First-principles data

We ran r2SCAN-D4//ωB97X-D3(BJ) on gaseous IrBr(CO) (name: bromo(carbonyl)iridium) (remark: the singlet is spin-contaminated, so the true gap is probably about twice this) and found that its singlet–triplet electronic energy gap (ES − ET) is 0.24 eV.